Calculated properties

formula & space group & case & expt. & method & remark & result \\
\hline
Ba$_{2}$N & C2/m & - & - & r²SCAN+rVV10 & - & cohesive energy 3.73 eV/atom; states at Fermi level 0.23 per eV per atom; unenhanced Sommerfeld coefficient 1.59 mJ/(mol K²); density 4.67 g/cm³ \\
AuIBr & P-1 & - & - & r²SCAN+rVV10 & - & field gradient Vzz (Au) 12.0 ×10²¹ V/m²; field gradient's asymmetry (Au) 0.78; quadrupole coupling size (Au) 159 MHz; highest NQR line (Au) 87.0 MHz \\
MgZn7Se8 & F-43m & Ti on Mg's site & - & DD-RSH-CAM & further charges may be stable; this method failed its lab check on such levels & transition level above valence band (+2/+1) 0.38 eV; transition level below conduction band (+2/+1) 2.78 eV; transition level above valence band (+1/0) 1.72 eV; transition level below conduction band (+1/0) 1.45 eV \\
CaCrFeC$_{2}$ & I$\bar{4}$m2 & - & - & r²SCAN+SOC & - & magnetic anisotropy constant 0.49 MJ/m³; magnetic anisotropy energy 0.096 meV per magnetic atom \\
half-Heusler ScNiSb & - & N substituting for Sb & - & HSE06 & further charges may be stable & transition level above valence band (0/-1) 0.07 eV; transition level below conduction band (0/-1) 0.32 eV \\
HgPu$_{2}$Br$_{6}$ & C2/m & - & - & r²SCAN+rVV10 shifted to the HSE06 gap & - & onset of direct absorption at 10 per μm 4.31 eV \\
MnIn(BF$_{4}$)$_{2}$ & P$\bar{3}$m1 & - & - & r²SCAN+SOC & - & orbital moments (spins along c, Mn) 0.001 μB; orbital moments (spins along c, In) 0.004 μB; orbital moments (spins along a, Mn) 0.003 μB; orbital moments (spins along a, In) -0.071 μB \\
GaAl2N3 & Cm & Mg on Ga's site, site 2a at 0.33 0 0.66, in the growth that favours it most & - & r²SCAN with HSE06 band edges & further charges may be stable & formation energy with Fermi level in mid gap 0.69 eV \\
Mn$_{3}$Pt$_{12}$Si & P4/mmm & - & - & r²SCAN & - & field gradient Vzz (Si) -0.33 ×10²¹ V/m² \\
La3Si3Cl2 & C2/m & - & - & r²SCAN+SOC & The undoped crystal's own electrons and holes change the coefficient by 10 μV/K or more up to 10²¹ per cm³ at 300 K, up to 10²¹ at 600 K and up to 10²¹ at 900 K, and the second set's often at heavier doping and lower temperature too. Those values, of which some even have their sign reversed, hang on the overlap, and on giving electrons and holes the same relaxation time. r2SCAN can close a real gap. HSE06 gives these bands no gap & undoped Seebeck coefficient (300 K) -5 μV/K; undoped Seebeck coefficient (600 K) -15 μV/K; undoped Seebeck coefficient (900 K) -26 μV/K \\
hexagonal GeSb$_{4}$Te$_{7}$ & P$\bar{3}$m1 & valence-band holes & - & r²SCAN+SOC & The undoped crystal's own electrons and holes change the coefficient by 10 μV/K or more up to 10¹⁸ per cm³ at 300 K, up to 10¹⁹ at 600 K and up to 10²⁰ at 900 K, and the second set's often at heavier doping and lower temperature too. Those values hang on the gap, and on giving electrons and holes the same relaxation time. r2SCAN usually makes a gap too narrow. HSE06 gives these bands a gap of 0.10 eV & Seebeck coefficient at 600 K (doping 1e+18 per cm³) 80 μV/K; Seebeck coefficient at 600 K (doping 1e+21 per cm³) 38 μV/K \\
Sc2Ir5InSi2 & P4/mbm & - & - & r²SCAN & - & field gradient's asymmetry (Si) 0.45 \\
koettigite (Zn$_{3}$(AsO$_{4}$)$_{2}$·8H$_{2}$O) & - & at 300 K & - & r²SCAN+rVV10 & - & heat capacity weighted anharmonic linewidth percent of frequency 3.4 \\
Ba$_{2}$Pt$_{6}$BSb & R$\bar{3}$m & - & - & r²SCAN & - & field gradient Vzz (Pt) -14.0 ×10²¹ V/m²; field gradient's asymmetry (Pt) 0.24 \\
Hf$_{2}$VPt$_{9}$ & P4/mmm & - & - & r²SCAN+SOC & - & magnetic anisotropy constant 0.36 MJ/m³; magnetic anisotropy energy 0.42 meV per magnetic atom \\
GaN/a-Ti$_{0.8}$B$_{0.2}$O$_{1.9}$ interface & - & - & - & r²SCAN & a learned potential made the glass & insulator density 2.844 g/cm³; insulator's optical permittivity 3.871 \\
junction between In$_{0.1875}$Al$_{0.8125}$As$_{0.6875}$Sb$_{0.3125}$ and InAs$_{1-x}$Sb$_{x}$ (x = 0.3125), (001) orientation, at the in-plane lattice constant of GaSb & - & - & - & HSE06+SOC & - & calculated second layer's gap 0.097 eV \\
K$_{2}$ScCrS$_{4}$ & P2/m & - & - & r²SCAN+SOC & - & orbital moments (spins along [0.35 0 1], Cr) -0.018 μB; orbital moments (spins along b, Cr) -0.017 μB \\
Pd$_{4}$Au & Immm & - & - & r²SCAN & - & field gradient Vzz (Au) -1.16 ×10²¹ V/m²; field gradient's asymmetry (Au) 0.66; quadrupole coupling size (Au) 15.4 MHz; highest NQR line (Au) 8.22 MHz \\
HfS$_{3}$/BiITe van der Waals heterostructure & - & - & - & r²SCAN+rVV10 & - & interface dipole -0.018 eV \\
Ca$_{4}$SnAs & P4/mmm & - & - & r²SCAN & - & resistivity times mean free path along worst axis 86.8 ×10⁻¹⁶ Ω m² \\
Cs2AuHCl6 & I4/mmm & 197Au Mössbauer spectrum & - & r²SCAN+rVV10 & - & quadrupole splitting (Au) -0.16 mm/s; field gradient Vzz (Au) -1.48 ×10²¹ V/m²; field gradient's asymmetry (Au) 0.00 \\
EuB$_{6}$ & Pm$\bar{3}$m & - & Curie-Weiss temperature 15 K (magnetic susceptibility) & r²SCAN+U & - & Curie Weiss temperature 12 K \\
Ca2AuGa2 & C2/m & 197Au Mössbauer spectrum & - & r²SCAN & - & quadrupole splitting (Au) 2.07 mm/s; field gradient Vzz (Au) 19.1 ×10²¹ V/m²; field gradient's asymmetry (Au) 0.39 \\
Ag2TaSe4 & P-42m & - & - & r²SCAN+rVV10 & - & lowest plasmon 0.91 eV; width of clear window above plasmon 0.41 eV \\
NiAl(110)–CoSi$_{2}$(110) interface & - & - & - & r²SCAN+rVV10 & - & contact angle 49 degrees \\
ZnMnIn4S8 & Cm & - & - & r²SCAN+rVV10 & - & Neel temperature 7.7 K; mean field temperature 23 K; Curie Weiss temperature -51 K; magnon bandwidth 3.0 meV \\
AlGaN$_{2}$(10$\bar{1}$0) covered by VN & - & - & - & r²SCAN & - & interface energy 1.99 J/m² \\
BiSb$_{3}$S$_{6}$ & P2$_{1}$/m & electron transport & - & HSE06+SOC & - & Seebeck coefficient at 300 K (doping 1e+21 per cm³) -21 μV/K \\
NbCoRhIr & Pmmm & - & - & r²SCAN & With all its spins parallel, the crystal lies 35 meV per spin above this order in r2SCAN, which is far more than in the model. So its spins don't follow the model, and none of these values can be relied on & Curie Weiss temperature 274 K \\
CeCoF$_{6}$ & R$\bar{3}$m & - & - & HSE06 & - & calculated band gap 2.1 eV \\
CaF2 & Fm-3m & V on Ca's site & - & r²SCAN with HSE06 band edges & - & emission width at 300 K (hole capture at charge 0) 0.84 eV \\